Calculated properties

formula & symmetry & system & functional & remark & result \\
\hline
α-quartz silicon(IV) oxide & - & (S$_{O}$ + Sn$_{Si}$) complex, net spin 1 μB at charge +3 and 0 μB at charge +2, in a metastable form at charge +2 & DFT-r2SCAN & it has rearranged away from the named sites; one charge is never the lowest (negative U); an unsure charge correction; such energies were too low in their lab check & vertical emission energy if radiative (electron capture at charge +3) 4.41 eV; vertical photoionization energy (hole release from charge +3) 2.20 eV \\
bixbyite In2O3 & Ia-3 & Hf on In's site next to a vacancy of O, on the In site with 6 O neighbours at a mean 2.19 Å, net spin 1 μB at charge +2 and 0 μB at charge +1 & DFT-r2SCAN & the pair isn't bound at some charges; the host also self-traps holes; such energies were too low in their lab check & vertical emission energy if radiative (hole capture at charge +1) 1.00 eV \\
monoclinic hafnium(IV) oxide & - & (Ti$_{Hf}$ + N$_{i}$) complex, net spin 0 μB at charge -1 and 1 μB at charge -2, in a metastable form at charge -1 & HISS & one charge is never the lowest (negative U); such values missed their lab check & vertical emission energy if radiative (electron capture at charge -1) 1.30 eV; vertical photoionization energy (electron release from charge -2) 3.36 eV \\
beta-trisilicon tetranitride & - & (Ge$_{Si}$ + H$_{i}$) complex, net spin 1 μB at charge 0 and 0 μB at charge -1 & DFT-r2SCAN & it has rearranged away from the named sites; one charge is never the lowest (negative U); such energies were too low in their lab check & vertical emission energy if radiative (electron capture at charge 0) 2.17 eV; vertical photoionization energy (electron release from charge -1) 4.22 eV; vertical emission energy if radiative (hole capture at charge -1) 0.77 eV; vertical photoionization energy (hole release from charge 0) 2.82 eV \\
rhombohedral lanthanum aluminium oxide & R$\bar{3}$c & Ti$_{Al}$, net spin 0 μB at charge +1 and 1 μB at charge 0 & DFT-HSE06 & such energies were too low in their lab check & vertical emission energy if radiative (electron capture at charge +1) 0.40 eV; vertical photoionization energy (electron release from charge 0) 2.47 eV; vertical emission energy if radiative (hole capture at charge 0) 2.99 eV; vertical photoionization energy (hole release from charge +1) 5.07 eV \\
monoclinic gallium sesquioxide & - & (Ca$_{Ga}$ + Va$_{Ga}$) complex, on the Ga site with 4 O neighbours at a mean 1.84 Å and the Ga site with 4 O neighbours at a mean 1.84 Å, net spin 4 μB at charge +2 and 3 μB at charge +1, in a metastable form at charge +1 & DD-r2SCAN & it has rearranged away from the named sites; one charge is never the lowest (negative U); the same atoms are lower as another defect; the spin is unsure; such values missed their lab check & vertical emission energy if radiative (electron capture at charge +2) 2.52 eV; vertical photoionization energy (electron release from charge +1) 5.33 eV \\
wurtzite gallium mononitride & P6$_3$mc & (B$_{Ga}$ + Li$_{Ga}$) complex, net spin 1 μB at charge -1 and 0 μB at charge -2 & DFT-r2SCAN & such energies were too low in their lab check & vertical emission energy if radiative (electron capture at charge -1) 0.77 eV; vertical photoionization energy (hole release from charge -1) 1.60 eV \\
4H-carborundum & - & (Si$_{C}$ + H$_{i}$) complex, on the quasi-cubic site of C, net spin 0 μB at charge +1 and 1 μB at charge 0, in a metastable form at charge 0 & DD-r2SCAN & one charge is never the lowest (negative U); such values missed their lab check & vertical emission energy if radiative (electron capture at charge +1) 0.58 eV; vertical photoionization energy (electron release from charge 0) 1.92 eV; vertical emission energy if radiative (hole capture at charge 0) 1.58 eV; vertical photoionization energy (hole release from charge +1) 2.93 eV \\
InGaZnO4 & P2/m & Sn on Ga's site next to W on In's site, with its cations ordered, on the In site with 6 O neighbours at a mean 2.19 Å, net spin 1 μB at charge +3 and 2 μB at charge +2 & DD-r2SCAN & the same atoms are lower as another defect; the pair isn't bound at some charges; such values missed their lab check & vertical emission energy if radiative (electron capture at charge +3) 0.29 eV; vertical photoionization energy (electron release from charge +2) 2.36 eV; vertical emission energy if radiative (hole capture at charge +2) 1.72 eV; vertical photoionization energy (hole release from charge +3) 3.80 eV \\
zinc-blende gallium monophosphide & F$\bar{4}$3m & Ga$_{P}$, net spin 2 μB at charge 0 and 1 μB at charge -1 & HISS & the spin is unsure; such values missed their lab check & vertical emission energy if radiative (electron capture at charge 0) 1.19 eV; vertical photoionization energy (electron release from charge -1) 1.82 eV; vertical emission energy if radiative (hole capture at charge -1) 0.72 eV; vertical photoionization energy (hole release from charge 0) 1.35 eV \\
diamond cubic elemental silicon & Fd$\bar{3}$m & (S$_{Si}$ + Te$_{Si}$) complex, net spin 1 μB at charge +1 and 0 μB at charge 0 & DFT-HSE06 & depends on the cell's size; such energies were too low in their lab check & vertical emission energy if radiative (electron capture at charge +1) 0.06 eV; vertical photoionization energy (electron release from charge 0) 0.08 eV; vertical emission energy if radiative (hole capture at charge 0) 1.05 eV; vertical photoionization energy (hole release from charge +1) 1.07 eV \\
diamond (carbon) & - & W$_{C}$, net spin 1 μB at charge -1 and 0 μB at charge -2, in a metastable form at charge -1 & HISS & such values missed their lab check & vertical emission energy if radiative (electron capture at charge -1) 1.99 eV; vertical photoionization energy (electron release from charge -2) 2.82 eV; vertical emission energy if radiative (hole capture at charge -2) 3.20 eV; vertical photoionization energy (hole release from charge -1) 4.03 eV \\